Simulation summary

stannite Cu2HgSnSe4 [I-42m], Re substituting for Sn, 1 in 4
functional: DFT-PBEsol
remark: doubtful: the moment doesn't fit the electron count, so bands are partly filled on this k-mesh
total spin magnetic moment of the cell: 1.37 μB
largest single-site spin moment (m_max): 0.661 μB

LaCO [#12], As-for-C substitution, 1-in-8 replacement
functional: DFT-PBEsol
total spin magnetic moment of the cell: 1 μB
largest single-site spin moment (m_max): 0.199 μB